IrCoZnGa intermetallic in F4̄3m; PBEsol (remark: without LO-TO splitting); highest optical phonon frequency at Γ: 231 cm⁻¹
L12 TiIr3 in Pm-3m; MACE-MPA-0 (machine-learned potential) (remark: without LO-TO splitting); highest optical phonon frequency at Γ: 186 cm⁻¹
Cd₈S₃SeTe₄ in P3m1; PET-OMat-S (machine-learned potential) (remark: without LO-TO splitting); highest optical phonon frequency at Γ: 263 cm⁻¹
Mo₃Ge₄Si₂ in C222; PET-MAD-S 1.6 (machine-learned potential) (remark: without LO-TO splitting); highest optical phonon frequency at Γ: 373 cm⁻¹
Ga₂Si₂O₇ in Fd3̄m, on the lattice of In2Si2O7; HSE06 (remark: without LO-TO splitting); highest optical phonon frequency at Γ: 842 cm⁻¹
vanadium chromium boride (VCrB₂) in Amm2, at 10 GPa; PET-OMat-S (machine-learned potential) (remark: without LO-TO splitting); highest optical phonon frequency at Γ: 858 cm⁻¹
ordered Hf₀.₇₅Zr₀.₂₅O₂ in P4̄3m; PBEsol (remark: without LO-TO splitting); highest optical phonon frequency at Γ: 720 cm⁻¹
V3Ag in Cmmm; LDA (remark: without LO-TO splitting); highest optical phonon frequency at Γ: 275 cm⁻¹
L12 FePd₃ in Pm3̄m, at 10 GPa; r2SCAN (remark: without LO-TO splitting); highest optical phonon frequency at Γ: 244 cm⁻¹
TiPdIrAu intermetallic in I4̄m2, on the lattice of TiPdNiAu; SevenNet-0 (machine-learned potential) (remark: without LO-TO splitting); highest optical phonon frequency at Γ: 180 cm⁻¹
OsOBr2 in Immm, on the lattice of OsOCl2; vdW-DF-cx (remark: without LO-TO splitting); highest optical phonon frequency at Γ: 892 cm⁻¹
WPtRh in P4/nmm; PET-OMat-S (machine-learned potential) (remark: without LO-TO splitting); highest optical phonon frequency at Γ: 223 cm⁻¹